Simulation summary

| compound | system | theory | remark | result |
|---|---|---|---|---|
| reaction Ni(EtCp)2* → Ni(cyclo[C(CHCH3)CHCHCHCH])(EtCp)* + H* on Ni/Si-terminated NiSi(111) precovered with 3.9 CH3 per nm² | surface cell area 1.54 nm² | rev-vdW-DF2 | this method missed its lab check on clean surfaces' barriers | activation barrier from the adsorbed reactant 0.96 eV; energy of the transition state less that on the clean surface, both relative to the gas 0.59 eV |
| reaction Al(N(CH3)2)2(iPr-amd)* → Al(N(CH3)2)(iPr-amd)* + N(CH3)2* on Al-terminated NiAl(100) | iPr-amd: N,N'-diisopropylacetamidinate | RPBE//rev-vdW-DF2 | the top lies below the separated reactants or products | activation barrier from the adsorbed reactant -0.39 eV; energy of the transition state relative to the gas-phase reactant -0.34 eV |
| reaction AlH₃(N(CH₃)₃)* → AlH₂(N(CH₃)₃)* + H* on Ru(0001) precovered with 9.8 O per nm² | surface cell area 1.02 nm² | rev-vdW-DF2 | this method missed its lab check on clean surfaces' barriers; it may split as it lands; the layer rearranges into a higher form than its reference, and a lower one may exist | activation barrier from the adsorbed reactant 0.58 eV |
| Si₃H₈(ads) → SiH₃SiH₂(ads) + SiH₃(ads) on Si-terminated TiSi₂(111) (C54 phase) precovered with 10.3×10¹⁴ CH₃ per cm² | surface cell area 1.36 nm² | r2SCAN+rVV10//rev-vdW-DF2 | the same calculation in rev-vdW-DF2 missed its lab check on clean surfaces' barriers; the surface itself rearranges; it may split as it lands; the layer has a lower arrangement that the search missed; may include a further rebuilding of the surface; only an estimate, as no saddle converged | activation barrier from the adsorbed reactant 3.14 eV |
| CH₂OH(ads) → CH₂(ads) + OH(ads) on mixed-terminated (Co/Si) CoSi₂(110) | - | RPBE//rev-vdW-DF2 | - | activation barrier from the adsorbed reactant 0.44 eV |
| surface reaction SiH₃OC(CH₃)(CHC(CH₃)(O))_ads → acac_ads + SiH₃_ads on Ir(100) | acac: acetylacetonate | optB88-vdW//rev-vdW-DF2 | the same calculation in rev-vdW-DF2 missed its lab check; a lower, chelated state may have been missed; the path may rise further; it probably has a faster way to split; only an estimate, as no saddle converged; a reactant or product has no intact minimum; further bonds break past the saddle | activation barrier from the adsorbed reactant 0.14 eV |
| surface reaction SiI₃OCH₃(a) → SiI₂OCH₃(a) + I(a) on the Si termination of HfSi(210) (unit cell axes b < c < a) | - | optB88-vdW//rev-vdW-DF2 | the same calculation in rev-vdW-DF2 missed its lab check; an adsorbate has partly split; it probably has a faster way to split | activation barrier from the adsorbed reactant 0.08 eV |
| the reaction Cu(dmap)2* → Cu(dmap)* + dmap* on Al-terminated θ-CuAl2(001) precovered with 21.9 Cu per nm² | 1.83 nm² cell, dmap: 1-dimethylamino-2-propoxide | optB88-vdW//rev-vdW-DF2 | the same calculation in rev-vdW-DF2 missed its lab check on clean surfaces' barriers; the surface itself rearranges; a bond is so stretched that an adsorbate may be little more than its pieces; the layer has a lower arrangement that the search missed; the saddle has no imaginary mode on a rigid slab; the layer rearranges into a lower form than its reference; the layer is metastable | activation barrier from the adsorbed reactant 0.33 eV |
| reaction HCOOH* → HCO* + OH* on Mo(110) precovered with 2.3 acac per nm² | 1.75 nm² cell, acac: acetylacetonate | optB88-vdW//rev-vdW-DF2 | the same calculation in rev-vdW-DF2 missed its lab check on clean surfaces' barriers; the layer has a lower arrangement that the search missed | activation barrier from the adsorbed reactant 0.60 eV |
| elementary step SiH₂I* + * → SiH₂* + I* on Mo₅Si₃(110) with Si termination | - | rev-vdW-DF2 | this method missed its lab check | activation barrier from the adsorbed reactant 0.41 eV |
| SiH₃F* → SiH₃* + F* on Si-terminated ZrSi₂(021) (c < a < b) | - | r2SCAN+rVV10//rev-vdW-DF2 | the same calculation in rev-vdW-DF2 missed its lab check; DFT didn't follow the whole path | activation barrier from the adsorbed reactant 0.48 eV; energy of the transition state relative to the gas-phase reactant -0.02 eV |
| COH(a) → OH(a) + C(a), HfN(100), Hf/N termination | - | r2SCAN+rVV10//rev-vdW-DF2 | the same calculation in rev-vdW-DF2 missed its lab check | activation barrier from the adsorbed reactant 0.06 eV |
| H loss from adsorbed NH₃ to give NH₂* and H* on the Al/Co termination of CoAl(110) after preadsorption of 6.6 AlCl/nm² | surface cell area 0.91 nm² | rev-vdW-DF2 | this method missed its lab check on clean surfaces' barriers | activation barrier from the adsorbed reactant 1.04 eV; reverse activation barrier from the separately adsorbed products 1.22 eV; energy of the transition state less that on the clean surface, both relative to the gas 0.22 eV |
| dissociation of adsorbed CHOH into adsorbed CH and OH on the Al-terminated Ni₂Al₃(10-11) surface | - | optB88-vdW//rev-vdW-DF2 | the same calculation in rev-vdW-DF2 missed its lab check | activation barrier from the adsorbed reactant 0.22 eV |
| Rh(CF₃C(O)CC(CF₃)O)(CO)₂* → Rh(CO)₂* + CF₃C(O)CC(CF₃)O* on Rh(111) | - | optB88-vdW//rev-vdW-DF2 | the same calculation in rev-vdW-DF2 missed its lab check; the saddle has no imaginary mode on a rigid slab; the barrier may be far too high, as the path may not begin at the reactant's lowest pose | activation barrier from the adsorbed reactant 0.31 eV |
| reaction Al(CH₃)₂BrCl* → Al(CH₃)₂Cl* + Br* on Al-terminated D023-ZrAl₃(110) | - | rev-vdW-DF2 | this method missed its lab check; DFT didn't follow the whole path | activation barrier from the adsorbed reactant 0.44 eV |